Calculated properties

Task: estimate the r2SCAN meta-GGA result for interstitial H near the interface of pseudomorphic Si0.5Ge0.5 on Si(001) (0.0 Å into the Si from interface 1, bonded to 1 Ge + 1 Si at charge +1, bonded to 1 Si at charge -1) (remark: one site in one model; shallow levels aren't counted).
Answer: energetically favoured charge state with EF at the top of the Si₀.₅Ge₀.₅ valence band 1 e and thermodynamically stable charge state at EF = E_CBM in Si₀.₅Ge₀.₅ -1 e